diamond cubic Si, hydrogen–gold defect pair (H_i–Au_Si), charge -1, C1 but nearly Cs symmetry by RPBE at r²SCAN's lattice -> d(H–Au) at the defect (64-atom host supercell, 1 k-point) 1.645 angstrom